Computed values

Q: What does DFT-LDA give for Ga6AlInN8 [Cm]?
A: The reciprocal of the direction-averaged inverse hole effective mass is 0.515 mₑ.

Q: What does DFT-LDA give for orthorhombic SiC3 [Fmm2]?
A: The reciprocal of the direction-averaged inverse hole effective mass is 0.495 mₑ, the largest normal-mode wavenumber at the simulation cell's Brillouin-zone center is 1109 cm-1 and the mixing energy relative to Si and C in the I4/mmm structure is 297.5 meV atom⁻¹.

Q: What does DFT (PBE) give for orthorhombic ZnCd2MgO4 [Amm2]?
A: The reciprocal of the direction-averaged inverse hole effective mass is 0.403 mₑ, the Voigt–Reuss–Hill shear modulus is 24.78 GPa, the Young's modulus (Voigt–Reuss–Hill average) is 68.55 GPa, the Poisson's ratio from the Hill-averaged bulk and shear moduli is 0.383, the longitudinal wave speed c_L in a polycrystal is 5.018 km s⁻¹ and the speed of sound (shear waves, polycrystal) is 2.183 km s⁻¹.

Task: estimate the r2SCAN meta-GGA result for tetragonal CaBaH4Ge2O8 [I-4] (remark: doubtful).
Answer: reciprocal of the direction-averaged inverse hole effective mass 3.850 mₑ

Q: What does DFT (PBE) give for monoclinic Sc2GaInO6 [Cm]?
A: The reciprocal of the direction-averaged inverse hole effective mass is 2.417 mₑ and the largest normal-mode wavenumber at the simulation cell's Brillouin-zone center is 669.7 cm-1.

Q: What does rev-vdW-DF2 give for a sheet of 2H-WTe2 [P63/mmc] (4 layers) (remark: doubtful)?
A: The reciprocal of the direction-averaged inverse hole effective mass is 0.417 mₑ.

Task: estimate the DFT (PBEsol) result for Zn4TeS2Se [Pm].
Answer: reciprocal of the direction-averaged inverse hole effective mass 0.238 mₑ, Voigt–Reuss–Hill shear modulus 29.29 GPa, Young's modulus (Voigt–Reuss–Hill average) 76.46 GPa, largest normal-mode wavenumber at the simulation cell's Brillouin-zone center 302.8 cm-1, alloy formation enthalpy from the Amm2 parent compounds Zn4S3Se and Zn4Te3Se 40.97 meV atom⁻¹ and Poisson's ratio from the Hill-averaged bulk and shear moduli 0.305

Task: estimate the r²SCAN+D3(BJ) result for tetragonal ordered Mo0.75W0.25S3 [P4] (remark: doubtful).
Answer: reciprocal of the direction-averaged inverse hole effective mass 2.613 mₑ

Q: What does TPSS give for cubic HgCdCs2Cl6 [Fm-3m] (remark: doubtful)?
A: The reciprocal of the direction-averaged inverse hole effective mass is 0.586 mₑ.

Q: What does DFT (PBE) give for orthorhombic Pt3RbCsS4 [Fmm2]?
A: The reciprocal of the direction-averaged inverse hole effective mass is 2.117 mₑ, the Voigt–Reuss–Hill shear modulus is 6.52 GPa, the Young's modulus (Voigt–Reuss–Hill average) is 17.47 GPa, the largest normal-mode wavenumber at the simulation cell's Brillouin-zone center is 375.3 cm-1, the Poisson's ratio from the Hill-averaged bulk and shear moduli is 0.340 and the longitudinal wave speed c_L in a polycrystal is 2.102 km s⁻¹.

Q: What does DFT (PBE) give for cubic ordered Cs0.75Rb0.25Cl [Im-3m]?
A: The reciprocal of the direction-averaged inverse hole effective mass is 1.292 mₑ.

Task: estimate the PBE+D3 result for triclinic SnSi2S5O [P1] (remark: doubtful).
Answer: reciprocal of the direction-averaged inverse hole effective mass 1.239 mₑ

Q: What does DFT (PBEsol) give for triclinic K2H4O2BrCl5 [P1] (remark: doubtful)?
A: The reciprocal of the direction-averaged inverse hole effective mass is 3.889 mₑ.

Task: estimate the DFT (PBEsol) result for orthorhombic Hf4Bi2NaKO12 [Pmm2].
Answer: reciprocal of the direction-averaged inverse hole effective mass 1.764 mₑ

Task: estimate the DFT (PBEsol) result for monoclinic GeHf2SnSi2N8 [Pm] (remark: doubtful).
Answer: reciprocal of the direction-averaged inverse hole effective mass 1.584 mₑ

Q: What does PBE+D3(BJ) give for a sheet of WS2 [P63/mmc] (1 layer)?
A: The reciprocal of the direction-averaged inverse hole effective mass is 0.419 mₑ.

Task: estimate the PBE+D3 result for orthorhombic ordered In0.6Al0.4As [Imm2].
Answer: reciprocal of the direction-averaged inverse hole effective mass 0.337 mₑ

Task: estimate the DFT (PBE) result for monoclinic ordered In0.5Al1.5O3 [Cm].
Answer: reciprocal of the direction-averaged inverse hole effective mass 2.843 mₑ

Q: What does r2SCAN meta-GGA give for orthorhombic Cd8SSeTe6 [Pmm2]?
A: The reciprocal of the direction-averaged inverse hole effective mass is 0.224 mₑ.

Q: What does DFT (PBE) give for trigonal CrLiPBr [P3m1]?
A: The reciprocal of the direction-averaged inverse hole effective mass is 1.193 mₑ and the highest spin magnetic moment among all atomic sites is 2.760 μB.

Q: What does mBJ give for HfSn3Ge2Si2O16 [C2] (remark: doubtful)?
A: The reciprocal of the direction-averaged inverse hole effective mass is 7.779 mₑ.

Task: estimate the PBE+D3(BJ) result for monoclinic Bi2Sb2S3Te3 [Cm].
Answer: reciprocal of the direction-averaged inverse hole effective mass 0.245 mₑ

Q: What does r2SCAN meta-GGA give for cubic TiZrCa2O6 [Fm-3m] (remark: doubtful)?
A: The reciprocal of the direction-averaged inverse hole effective mass is 1.241 mₑ.

Q: What does DFT (PBEsol) give for monoclinic ordered Hf0.5Zr0.5O2 [P21] (remark: doubtful)?
A: The reciprocal of the direction-averaged inverse hole effective mass is 2.684 mₑ.

Task: estimate the DFT (PBE) result for monoclinic GaAl4YN6 [C2].
Answer: reciprocal of the direction-averaged inverse hole effective mass 0.558 mₑ

Q: What does DFT (PBE) give for tetragonal lithium aluminum disulfide (LiAlS2) [I-42d]?
A: The reciprocal of the direction-averaged inverse hole effective mass is 0.706 mₑ, the Voigt–Reuss–Hill shear modulus is 22.49 GPa, the Young's modulus (Voigt–Reuss–Hill average) is 58.12 GPa, the C11 is 67.72 GPa, the C12 is 29.72 GPa and the C13 is 40.60 GPa.

Q: What does DFT (PBE) give for orthorhombic Al2ScYN4 [Cmmm]?
A: The reciprocal of the direction-averaged inverse hole effective mass is 0.269 mₑ.

Q: What does DFT (PBE) give for trigonal Te2MoO9 [P-3m1] (remark: doubtful: the gap is so narrow that the bands may be inverted)?
A: The reciprocal of the direction-averaged inverse hole effective mass is 1.281 mₑ.

Task: estimate the DFT-LDA result for a 2D slab of orthorhombic ordered W0.5Mo0.5Se2 [Pmma] (layer number N = 1).
Answer: reciprocal of the direction-averaged inverse hole effective mass 0.584 mₑ

Q: What does GLLB-SC give for Mo2S3Te [Cm]?
A: The reciprocal of the direction-averaged inverse hole effective mass is 1.026 mₑ.

Q: What does r2SCAN meta-GGA give for orthorhombic ordered Sn0.5Si0.5O2 [Fmmm] (remark: doubtful)?
A: The reciprocal of the direction-averaged inverse hole effective mass is 1.604 mₑ.

Task: estimate the r2SCAN meta-GGA result for Cs2Rb3KBr6 [Cmmm] (remark: doubtful).
Answer: reciprocal of the direction-averaged inverse hole effective mass 1.293 mₑ